{"formula": "C₁₄H₈S₂", "sg": "P2₁/c", "xc": "rVV10", "me* [m0]": 2.11}
{"formula": "C₅H₁₀N₁₀O₂", "sg": "P-1", "xc": "HISS", "remark": "doubtful", "me* [m0]": 5.12}
{"formula": "hafnium oxide", "sg": "Pnma", "xc": "PBEsol", "me* [m0]": 0.61}
{"formula": "lutetium bromide", "sg": "P6₃/m", "xc": "LDA", "me* [m0]": 0.95}
{"formula": "HfZr₂S₃Se₃", "sg": "R3", "case": "-1.5% strain applied along the [11-20] axis", "xc": "r2SCAN+D3(BJ)", "remark": "doubtful", "me* [m0]": 0.56}
{"formula": "Ni2SiO4", "sg": "Fd-3m", "case": "at 10 GPa", "xc": "PBEsol", "me* [m0]": 1.02}
{"formula": "Li₂AuTaSe₂S₂", "sg": "Fmm2", "case": "keeping the Li₂AgTaSe₂S₂ lattice", "xc": "PBEsol", "me* [m0]": 0.36}
{"formula": "Rb4ZrTiP4", "sg": "I222", "xc": "LDA", "me* [m0]": 1.35}
{"formula": "C₆H₁₆Al₂Cl₄N₂", "sg": "P-1", "xc": "GLLB-SC", "me* [m0]": 1.06}
{"formula": "Be₂SSe", "sg": "I-42d", "case": "(100) biaxial strain, ε∥ = -3%, ε⊥ = 0", "xc": "r2SCAN", "remark": "doubtful", "me* [m0]": 0.35}
{"formula": "Cd₃Zn₃S₂Se₄", "sg": "Pm", "xc": "GLLB-SC", "me* [m0]": 0.13}
{"formula": "MgVO3", "sg": "Cmcm", "case": "-1% biaxial strain in the (010) plane", "xc": "LDA+U", "remark": "doubtful", "me* [m0]": 2.49}
{"formula": "Zn₄O₃S", "sg": "I-42m", "case": "+1.6% strain applied along the [110] axis", "xc": "r2SCAN", "me* [m0]": 0.18}
{"formula": "BaMg2P2O8", "sg": "P-3", "case": "-1% biaxial strain in the (0001) plane", "xc": "r2SCAN", "me* [m0]": 0.53}
{"formula": "β-gallium nitride", "case": "-1.6% strain applied along the [110] axis", "measured": "unstrained GaN (zincblende, F-43m): electron mass 0.15 m_e (band edge)", "xc": "GLLB-SC", "me* [m0]": 0.18}
{"formula": "SnReF₆", "sg": "R-3", "xc": "PBEsol", "me* [m0]": 1.91}
{"formula": "brannerite-type zinc metavanadate", "case": "-2% strain applied along the [001] axis", "xc": "r2SCAN", "remark": "doubtful", "me* [m0]": 1.62}
{"formula": "KCuC2N2", "sg": "R-3m", "xc": "PBEsol", "me* [m0]": 0.91}
{"formula": "SiC₂N₄", "sg": "Pn-3m", "xc": "HSE06", "me* [m0]": 1.13}
{"formula": "C6H9N3S2", "sg": "P21", "case": "-2.4% biaxial strain in the (001) plane", "xc": "r2SCAN+D3(BJ)-ATM", "me* [m0]": 2.79}
{"formula": "KBaAs", "sg": "P-62m", "case": "on the lattice of KBaSb", "xc": "r2SCAN", "me* [m0]": 0.16}
{"formula": "C52H46Se4", "sg": "P-1", "xc": "TM", "remark": "doubtful", "me* [m0]": 8.73}
{"formula": "LaScH₂ClI₃", "sg": "P3m1", "xc": "r2SCAN+D3(BJ)", "remark": "doubtful", "me* [m0]": 1.75}
{"formula": "AgNa₂AsS₄", "sg": "Pmn2₁", "xc": "r2SCAN", "me* [m0]": 0.36}
{"formula": "GaAlBAs₂P", "sg": "P1", "case": "P1-ordered, unlike-pair fraction 56%", "xc": "r2SCAN", "remark": "doubtful", "me* [m0]": 0.40}
{"formula": "xenon", "sg": "Fm-3m", "case": "under 8 GPa", "xc": "GAM", "me* [m0]": 0.42}
{"formula": "K₂CaSnO₄", "sg": "P2/m", "xc": "r2SCAN", "me* [m0]": 0.36}
{"formula": "beta-zinc pyrovanadate", "case": "shear strain of +1.8% between the [010] and [100] directions", "xc": "HSE06", "remark": "doubtful: the cells may differ in a second way, such as a distortion that only some of them made, so their differences needn't come from the stated change", "me* [m0]": 1.46}
{"formula": "cesium hexafluoromanganate(IV)", "sg": "P-3m1", "case": "(0001) plane strained biaxially by +2%", "xc": "r2SCAN", "me* [m0]": 5.28}
{"formula": "α-NiMoO4", "sg": "C2/m", "xc": "r2SCAN", "me* [m0]": 2.07}
{"formula": "SnGe₄Te₅", "sg": "Cm", "case": "uniaxial ε_[100] = +2%, ε⊥ = 0", "xc": "mBJ", "me* [m0]": 0.11}
{"formula": "Na₂Pt₃O₄", "sg": "Immm", "xc": "r2SCAN", "remark": "doubtful", "me* [m0]": 1.76}